Computed values

gas-phase reaction Hf(N(CH3)2)4 + SiH3NHSiH3 → Hf(N(SiH3)2)(N(CH3)2)3 + HN(CH3)2, second reactant: a molecular model of an imide bridge; surface modeled: silicon nitride by PBE0-D3(BJ)//ωB97X-D3(BJ) (remark: not checked against measurements) => enthalpy of activation at 298 K (singlet pathway, from separated reactants) -19.4 kJ mol⁻¹
the gas-phase reaction Si(CH3)3(OC(CH3)(CHC(CH3)(O))) → Si(CH2)(CH3)(OC(CH3)(CHC(CH3)(O))) + CH4 by ωB97M-V//PBE0-D3(BJ) (remark: this method missed its lab check on main-group barriers) => enthalpy barrier at 298 K for one step 305.3 kJ mol⁻¹